{"compound": "InAlP2", "space_group": "P3m1", "method": "GGA-PBE", "softest optical mode frequency at q = 0 (negative if unstable) [cm⁻¹]": 47.22, "mean high-frequency relative permittivity": 9.293}
{"compound": "BeLa2P2Te", "space_group": "P-6m2", "method": "GGA-PBE", "softest optical mode frequency at q = 0 (negative if unstable) [cm⁻¹]": 33.05, "mean high-frequency relative permittivity": 7.878}
{"compound": "LiNa2H6", "space_group": "P-62m", "method": "PET-OMat-S (machine-learned potential)", "softest optical mode frequency at q = 0 (negative if unstable) [cm⁻¹]": -2745}
{"compound": "Ga4AlNP4", "space_group": "R3m", "method": "PET-OMat-S (machine-learned potential)", "softest optical mode frequency at q = 0 (negative if unstable) [cm⁻¹]": 56.88}
{"compound": "CaSnO2", "space_group": "P4mm", "system": "on the lattice of PbSnO2", "method": "SevenNet-l3i5+D3(BJ) (machine-learned potential)", "softest optical mode frequency at q = 0 (negative if unstable) [cm⁻¹]": 144.8}
{"compound": "marcasite-type iron diselenide", "space_group": "Pnnm", "system": "+2% isotropic strain within the (010) plane", "method": "GGA-PBE", "softest optical mode frequency at q = 0 (negative if unstable) [cm⁻¹]": 140.9}
{"compound": "Co7Cu3", "space_group": "Amm2", "method": "MEAM (force field)", "softest optical mode frequency at q = 0 (negative if unstable) [cm⁻¹]": 78.32}
{"compound": "AlPd6Au", "space_group": "P4/mmm", "method": "EAM (force field)", "softest optical mode frequency at q = 0 (negative if unstable) [cm⁻¹]": 85.37}
{"compound": "FeCoCdPb", "space_group": "P4mm", "method": "SevenNet-l3i5 (machine-learned potential)", "softest optical mode frequency at q = 0 (negative if unstable) [cm⁻¹]": 75.88}
{"compound": "ZnSnSe2", "space_group": "Pm", "method": "MACE-MPA-0 (machine-learned potential)", "softest optical mode frequency at q = 0 (negative if unstable) [cm⁻¹]": 52.07}
{"compound": "sodium lutetium sulfide (NaLuS2)", "space_group": "R-3m", "system": "sheared by +3.6% between the [1-100] and [11-20] axes", "method": "PET-OMat-S (machine-learned potential)", "softest optical mode frequency at q = 0 (negative if unstable) [cm⁻¹]": 108.2}
{"compound": "fluorite-type cobalt disilicide", "system": "+1.6% isotropic strain within the (110) plane", "method": "PET-MAD-S 1.6 (machine-learned potential)", "softest optical mode frequency at q = 0 (negative if unstable) [cm⁻¹]": 287.9}